{"compound": "a-InGaZnO4 (low density, 4.75 g/cc)", "system": "O atom (bonded to 2 Ga and 1 Zn at 1.80 to 1.99 Å), defect-free, quenched sample 4", "method": "LAK on r²SCAN geometries", "remark": "such values missed their lab check; a learned potential made the glass", "oxygen-17 quadrupolar coupling C_Q [MHz]": 5.52}